Relaxed structures from a DFT study of cyclo[CH2CH2CH2CH2CH2CH2CH2CH2] adsorbed on Rh(100)

They can include metastable forms and reference structures, such as a clean host or a free molecule. Learned potentials proposed many of the starting structures, and made any amorphous part.

A slab (C8H16Rh80), relaxed in rev-vdW-DF2 with the first 48 atoms held:
104
Lattice="10.7803 0 0 0 10.7803 0 0 0 25" pbc="T T F"
Rh 0 0 6
Rh 2.695 0 6
Rh 5.39 0 6
Rh 8.085 0 6
Rh 0 2.695 6
Rh 2.695 2.695 6
Rh 5.39 2.695 6
Rh 8.085 2.695 6
Rh 0 5.39 6
Rh 2.695 5.39 6
Rh 5.39 5.39 6
Rh 8.085 5.39 6
Rh 0 8.085 6
Rh 2.695 8.085 6
Rh 5.39 8.085 6
Rh 8.085 8.085 6
Rh 1.347 1.347 7.906
Rh 4.043 1.347 7.906
Rh 6.738 1.347 7.906
Rh 9.433 1.347 7.906
Rh 1.347 4.043 7.906
Rh 4.043 4.043 7.906
Rh 6.738 4.043 7.906
Rh 9.433 4.043 7.906
Rh 1.347 6.738 7.906
Rh 4.043 6.738 7.906
Rh 6.738 6.738 7.906
Rh 9.433 6.738 7.906
Rh 1.347 9.433 7.906
Rh 4.043 9.433 7.906
Rh 6.738 9.433 7.906
Rh 9.433 9.433 7.906
Rh 0 0 9.811
Rh 2.695 0 9.811
Rh 5.39 0 9.811
Rh 8.085 0 9.811
Rh 0 2.695 9.811
Rh 2.695 2.695 9.811
Rh 5.39 2.695 9.811
Rh 8.085 2.695 9.811
Rh 0 5.39 9.811
Rh 2.695 5.39 9.811
Rh 5.39 5.39 9.811
Rh 8.085 5.39 9.811
Rh 0 8.085 9.811
Rh 2.695 8.085 9.811
Rh 5.39 8.085 9.811
Rh 8.085 8.085 9.811
Rh 1.35 1.346 11.731
Rh 4.044 1.347 11.734
Rh 6.735 1.349 11.732
Rh 9.432 1.348 11.729
Rh 1.348 4.043 11.732
Rh 4.044 4.04 11.732
Rh 6.74 4.044 11.735
Rh 9.431 4.045 11.735
Rh 1.345 6.737 11.736
Rh 4.043 6.739 11.73
Rh 6.74 6.738 11.733
Rh 9.434 6.736 11.745
Rh 1.346 9.43 11.735
Rh 4.041 9.435 11.732
Rh 6.737 9.434 11.73
Rh 9.433 9.431 11.733
Rh 0 2.685 13.55
Rh 2.693 0 13.559
Rh 5.391 -0.001 13.558
Rh 8.086 0.004 13.554
Rh 10.779 0.005 13.554
Rh 2.693 2.697 13.557
Rh 5.391 2.697 13.559
Rh 8.088 2.691 13.558
Rh 0.008 5.382 13.572
Rh 2.704 5.391 13.552
Rh 5.385 5.392 13.554
Rh 8.077 5.383 13.576
Rh 0.009 8.094 13.578
Rh 2.701 8.083 13.557
Rh 5.387 8.085 13.554
Rh 8.07 8.102 13.558
H 10.642 5.388 15.692
H 8.458 5.73 15.711
H 10.547 7.594 15.67
H 8.157 8.178 15.998
H 0.963 4.165 16.332
H 9.49 3.501 16.73
C 0.265 4.956 16.655
H 7.097 6.179 16.736
C 8.199 6.154 16.722
H 1.895 6.327 16.679
C 10.178 7.923 16.684
H 10.275 9.02 16.676
C 8.684 7.605 16.799
C 9.884 4.294 17.393
C 1.07 6.045 17.36
C 8.707 5.191 17.809
C 0.326 7.332 17.759
H 8.317 8.037 17.75
H 1.091 8.081 18.018
H 7.881 4.526 18.109
H 10.277 3.777 18.287
H 1.548 5.614 18.257
H 8.962 5.77 18.712
H 10.526 7.17 18.682

A slab (C8H16Rh80), relaxed in rev-vdW-DF2 with the first 48 atoms held:
104
Lattice="10.7803 0 0 0 10.7803 0 0 0 25" pbc="T T F"
Rh 0 0 6
Rh 2.695 0 6
Rh 5.39 0 6
Rh 8.085 0 6
Rh 0 2.695 6
Rh 2.695 2.695 6
Rh 5.39 2.695 6
Rh 8.085 2.695 6
Rh 0 5.39 6
Rh 2.695 5.39 6
Rh 5.39 5.39 6
Rh 8.085 5.39 6
Rh 0 8.085 6
Rh 2.695 8.085 6
Rh 5.39 8.085 6
Rh 8.085 8.085 6
Rh 1.347 1.347 7.906
Rh 4.043 1.347 7.906
Rh 6.738 1.347 7.906
Rh 9.433 1.347 7.906
Rh 1.347 4.043 7.906
Rh 4.043 4.043 7.906
Rh 6.738 4.043 7.906
Rh 9.433 4.043 7.906
Rh 1.347 6.738 7.906
Rh 4.043 6.738 7.906
Rh 6.738 6.738 7.906
Rh 9.433 6.738 7.906
Rh 1.347 9.433 7.906
Rh 4.043 9.433 7.906
Rh 6.738 9.433 7.906
Rh 9.433 9.433 7.906
Rh 0 0 9.811
Rh 2.695 0 9.811
Rh 5.39 0 9.811
Rh 8.085 0 9.811
Rh 0 2.695 9.811
Rh 2.695 2.695 9.811
Rh 5.39 2.695 9.811
Rh 8.085 2.695 9.811
Rh 0 5.39 9.811
Rh 2.695 5.39 9.811
Rh 5.39 5.39 9.811
Rh 8.085 5.39 9.811
Rh 0 8.085 9.811
Rh 2.695 8.085 9.811
Rh 5.39 8.085 9.811
Rh 8.085 8.085 9.811
Rh 1.349 1.345 11.732
Rh 4.037 1.341 11.739
Rh 9.43 1.35 11.727
Rh 6.735 1.351 11.731
Rh 1.347 4.043 11.728
Rh 4.046 4.04 11.73
Rh 6.738 4.042 11.733
Rh 9.43 4.045 11.731
Rh 1.346 6.741 11.736
Rh 4.042 6.738 11.731
Rh 6.74 6.734 11.73
Rh 9.439 6.743 11.74
Rh 1.349 9.431 11.747
Rh 4.04 9.433 11.736
Rh 6.737 9.433 11.728
Rh 9.434 9.431 11.732
Rh 10.762 0.019 13.542
Rh 2.7 0.012 13.595
Rh 8.084 -0.001 13.554
Rh 0.001 2.696 13.555
Rh 2.694 2.706 13.552
Rh 5.389 2.694 13.558
Rh 8.085 2.695 13.558
Rh 0.002 5.379 13.556
Rh 2.694 5.381 13.551
Rh 5.39 5.391 13.558
Rh 8.086 5.391 13.558
Rh 2.715 8.064 13.57
Rh 5.398 8.086 13.552
Rh 8.074 8.086 13.552
Rh 10.768 8.08 13.594
Rh 5.401 10.778 13.556
H 0.537 8.752 15.508
H 2.064 10.204 15.51
H 2.803 7.892 15.734
H 3.242 0.58 16.209
H 10.098 7.649 16.218
H 0.802 1.176 16.508
C 0.118 8.362 16.483
H 9.653 10.128 16.497
C 2.485 10.604 16.481
C 2.679 8.027 16.85
H 4.251 9.458 16.948
H 1.162 6.537 16.957
C 1.358 0.55 17.231
C 1.248 7.608 17.204
C 3.178 9.432 17.199
C 10.238 9.535 17.226
H 3.376 7.291 17.283
H 1.831 1.254 17.939
H 9.501 9.109 17.93
C 0.376 10.464 18.023
H 1.1 7.682 18.297
H 3.117 9.587 18.292
H 10.511 0.365 18.604
H 0.929 9.877 18.777

A slab (C8H16Rh80), relaxed in rev-vdW-DF2 with the first 48 atoms held:
104
Lattice="10.7803 0 0 0 10.7803 0 0 0 25" pbc="T T F"
Rh 0 0 6
Rh 2.695 0 6
Rh 5.39 0 6
Rh 8.085 0 6
Rh 0 2.695 6
Rh 2.695 2.695 6
Rh 5.39 2.695 6
Rh 8.085 2.695 6
Rh 0 5.39 6
Rh 2.695 5.39 6
Rh 5.39 5.39 6
Rh 8.085 5.39 6
Rh 0 8.085 6
Rh 2.695 8.085 6
Rh 5.39 8.085 6
Rh 8.085 8.085 6
Rh 1.347 1.347 7.906
Rh 4.043 1.347 7.906
Rh 6.738 1.347 7.906
Rh 9.433 1.347 7.906
Rh 1.347 4.043 7.906
Rh 4.043 4.043 7.906
Rh 6.738 4.043 7.906
Rh 9.433 4.043 7.906
Rh 1.347 6.738 7.906
Rh 4.043 6.738 7.906
Rh 6.738 6.738 7.906
Rh 9.433 6.738 7.906
Rh 1.347 9.433 7.906
Rh 4.043 9.433 7.906
Rh 6.738 9.433 7.906
Rh 9.433 9.433 7.906
Rh 0 0 9.811
Rh 2.695 0 9.811
Rh 5.39 0 9.811
Rh 8.085 0 9.811
Rh 0 2.695 9.811
Rh 2.695 2.695 9.811
Rh 5.39 2.695 9.811
Rh 8.085 2.695 9.811
Rh 0 5.39 9.811
Rh 2.695 5.39 9.811
Rh 5.39 5.39 9.811
Rh 8.085 5.39 9.811
Rh 0 8.085 9.811
Rh 2.695 8.085 9.811
Rh 5.39 8.085 9.811
Rh 8.085 8.085 9.811
Rh 1.348 1.348 11.732
Rh 4.043 1.346 11.733
Rh 6.738 1.347 11.732
Rh 9.432 1.351 11.736
Rh 1.343 4.042 11.736
Rh 4.042 4.043 11.73
Rh 6.739 4.043 11.731
Rh 9.433 4.043 11.742
Rh 1.348 6.736 11.733
Rh 4.043 6.739 11.733
Rh 6.738 6.738 11.732
Rh 9.433 6.734 11.737
Rh 1.351 9.433 11.73
Rh 4.043 9.433 11.733
Rh 6.734 9.433 11.731
Rh 9.432 9.433 11.729
Rh 2.694 0.001 13.558
Rh 5.391 0.001 13.558
Rh 0.013 2.688 13.575
Rh 2.703 2.696 13.556
Rh 5.388 2.696 13.555
Rh 8.07 2.691 13.567
Rh 0.014 5.398 13.579
Rh 2.704 5.39 13.555
Rh 5.388 5.389 13.555
Rh 8.07 5.395 13.568
Rh 0 8.093 13.55
Rh 2.694 8.085 13.558
Rh 5.391 8.084 13.558
Rh 8.086 8.09 13.554
Rh 0 10.772 13.55
Rh 8.086 10.776 13.554
H 10.61 2.922 15.635
H 10.645 5.029 15.621
H 8.25 2.705 15.917
H 8.298 5.365 15.91
H 10.322 1.3 16.289
H 10.431 6.678 16.252
H 1.836 3.939 16.481
C 10.353 5.616 16.541
C 10.288 2.367 16.564
C 8.829 2.72 16.876
C 8.883 5.332 16.865
H 8.399 1.9 17.478
C 1.354 3.959 17.48
H 8.495 6.175 17.464
C 8.552 4.035 17.602
C 0.617 5.298 17.627
H 1.383 6.09 17.608
H 1.289 1.833 17.651
C 0.558 2.658 17.651
H 7.477 4.058 17.85
H 2.181 3.949 18.21
H 0.077 2.636 18.645
H 9.076 4.028 18.575
H 0.141 5.36 18.622

A slab (C8H16Rh80), relaxed in rev-vdW-DF2 with the first 48 atoms held:
104
Lattice="10.7803 0 0 0 10.7803 0 0 0 25" pbc="T T F"
Rh 0 0 6
Rh 2.695 0 6
Rh 5.39 0 6
Rh 8.085 0 6
Rh 0 2.695 6
Rh 2.695 2.695 6
Rh 5.39 2.695 6
Rh 8.085 2.695 6
Rh 0 5.39 6
Rh 2.695 5.39 6
Rh 5.39 5.39 6
Rh 8.085 5.39 6
Rh 0 8.085 6
Rh 2.695 8.085 6
Rh 5.39 8.085 6
Rh 8.085 8.085 6
Rh 1.347 1.347 7.906
Rh 4.043 1.347 7.906
Rh 6.738 1.347 7.906
Rh 9.433 1.347 7.906
Rh 1.347 4.043 7.906
Rh 4.043 4.043 7.906
Rh 6.738 4.043 7.906
Rh 9.433 4.043 7.906
Rh 1.347 6.738 7.906
Rh 4.043 6.738 7.906
Rh 6.738 6.738 7.906
Rh 9.433 6.738 7.906
Rh 1.347 9.433 7.906
Rh 4.043 9.433 7.906
Rh 6.738 9.433 7.906
Rh 9.433 9.433 7.906
Rh 0 0 9.811
Rh 2.695 0 9.811
Rh 5.39 0 9.811
Rh 8.085 0 9.811
Rh 0 2.695 9.811
Rh 2.695 2.695 9.811
Rh 5.39 2.695 9.811
Rh 8.085 2.695 9.811
Rh 0 5.39 9.811
Rh 2.695 5.39 9.811
Rh 5.39 5.39 9.811
Rh 8.085 5.39 9.811
Rh 0 8.085 9.811
Rh 2.695 8.085 9.811
Rh 5.39 8.085 9.811
Rh 8.085 8.085 9.811
Rh 4.044 1.345 11.729
Rh 6.74 1.345 11.732
Rh 1.347 1.351 11.736
Rh 9.439 1.355 11.741
Rh 1.345 4.042 11.745
Rh 4.041 4.043 11.732
Rh 6.738 4.042 11.729
Rh 9.435 4.041 11.737
Rh 1.35 6.736 11.733
Rh 4.04 6.735 11.736
Rh 6.735 6.74 11.731
Rh 9.431 6.739 11.729
Rh 1.349 9.433 11.728
Rh 4.045 9.431 11.732
Rh 6.737 9.433 11.733
Rh 9.429 9.436 11.729
Rh 0.001 8.093 13.549
Rh 5.39 0 13.558
Rh 8.087 0 13.558
Rh 2.715 2.681 13.555
Rh 5.392 2.696 13.554
Rh 8.074 2.697 13.557
Rh 10.772 2.684 13.599
Rh 2.704 5.391 13.579
Rh 5.396 5.389 13.555
Rh 8.077 5.39 13.553
Rh 10.766 5.41 13.559
Rh 2.693 8.091 13.556
Rh 5.389 8.084 13.559
Rh 8.086 8.085 13.557
Rh 0.001 10.767 13.553
Rh 2.695 10.776 13.555
H 0.395 3.678 15.492
H 2.251 4.979 15.635
H 10.414 5.662 15.832
H 10.764 1.97 15.916
H 2.335 2.367 16.128
C 0.294 2.948 16.348
H 1.503 7.205 16.449
H 9.016 3.428 16.598
C 2.364 5.262 16.724
H 3.349 5.751 16.786
C 1.686 2.75 16.947
C 10.607 5.942 16.901
H 10.017 6.863 17.039
C 1.303 6.312 17.069
C 9.926 3.441 17.227
C 2.38 3.973 17.566
H 1.646 1.939 17.696
H 3.427 3.683 17.751
C 10.069 4.845 17.84
H 9.748 2.708 18.035
H 1.464 6.624 18.119
H 9.071 5.14 18.201
H 1.952 4.191 18.558
H 10.705 4.803 18.739

A slab (C8H16Rh80), relaxed in rev-vdW-DF2 with the first 48 atoms held:
104
Lattice="10.7803 0 0 0 10.7803 0 0 0 25" pbc="T T F"
Rh 0 0 6
Rh 2.695 0 6
Rh 5.39 0 6
Rh 8.085 0 6
Rh 0 2.695 6
Rh 2.695 2.695 6
Rh 5.39 2.695 6
Rh 8.085 2.695 6
Rh 0 5.39 6
Rh 2.695 5.39 6
Rh 5.39 5.39 6
Rh 8.085 5.39 6
Rh 0 8.085 6
Rh 2.695 8.085 6
Rh 5.39 8.085 6
Rh 8.085 8.085 6
Rh 1.347 1.347 7.906
Rh 4.043 1.347 7.906
Rh 6.738 1.347 7.906
Rh 9.433 1.347 7.906
Rh 1.347 4.043 7.906
Rh 4.043 4.043 7.906
Rh 6.738 4.043 7.906
Rh 9.433 4.043 7.906
Rh 1.347 6.738 7.906
Rh 4.043 6.738 7.906
Rh 6.738 6.738 7.906
Rh 9.433 6.738 7.906
Rh 1.347 9.433 7.906
Rh 4.043 9.433 7.906
Rh 6.738 9.433 7.906
Rh 9.433 9.433 7.906
Rh 0 0 9.811
Rh 2.695 0 9.811
Rh 5.39 0 9.811
Rh 8.085 0 9.811
Rh 0 2.695 9.811
Rh 2.695 2.695 9.811
Rh 5.39 2.695 9.811
Rh 8.085 2.695 9.811
Rh 0 5.39 9.811
Rh 2.695 5.39 9.811
Rh 5.39 5.39 9.811
Rh 8.085 5.39 9.811
Rh 0 8.085 9.811
Rh 2.695 8.085 9.811
Rh 5.39 8.085 9.811
Rh 8.085 8.085 9.811
Rh 1.346 1.345 11.733
Rh 4.044 1.348 11.73
Rh 9.435 1.345 11.736
Rh 6.74 1.351 11.731
Rh 1.348 4.042 11.729
Rh 4.045 4.045 11.732
Rh 6.737 4.042 11.733
Rh 9.43 4.04 11.731
Rh 1.351 6.74 11.736
Rh 4.036 6.743 11.741
Rh 6.735 6.734 11.73
Rh 9.432 6.735 11.729
Rh 1.348 9.431 11.745
Rh 4.039 9.432 11.737
Rh 6.737 9.434 11.728
Rh 9.434 9.434 11.732
Rh 2.708 0.021 13.558
Rh 5.395 0 13.554
Rh 10.778 0.009 13.581
Rh 0.001 2.701 13.556
Rh 2.694 2.698 13.554
Rh 5.39 2.695 13.558
Rh 8.086 2.694 13.558
Rh 0 5.381 13.553
Rh 2.694 5.379 13.557
Rh 5.39 5.391 13.558
Rh 8.086 5.392 13.557
Rh 2.705 8.075 13.599
Rh 5.405 8.087 13.552
Rh 8.08 8.086 13.551
Rh 10.761 8.07 13.554
Rh 8.078 10.779 13.554
H 1.74 8.409 15.493
H 0.256 10.127 15.601
H 10.645 7.449 15.881
H 3.493 8.197 15.893
H 2.846 10.5 16.039
C 2.494 8.415 16.335
H 8.921 9.165 16.459
H 10.167 0.386 16.741
H 2.248 6.326 16.658
C 10.76 10.24 16.692
C 10.36 7.646 16.945
C 2.55 9.838 16.888
H 9.508 6.968 17.117
C 9.835 9.079 17.076
C 2.142 7.249 17.258
C 1.271 10.418 17.51
H 3.376 9.912 17.618
H 1.451 0.714 17.661
C 0.737 7.259 17.887
H 2.899 7.181 18.059
H 9.514 9.236 18.124
H 0.556 6.246 18.282
H 1.117 9.998 18.518
H 0.72 7.923 18.766
